Within SOGGA, zinc-blende HgTe (-1.2% (001) biaxial strain) is found to have a calculated band gap E<sub>g</sub> of 0.00 eV. As measured, unstrained HgTe (F-43m) has a band gap of 0.0 eV (300 K). CsRbH2S2 [Pm] (+1.5% biaxial strain in the (100) plane, other dimensions held) was studied in HSE06, where its calculated band gap E<sub>g</sub> equals 4.07 eV.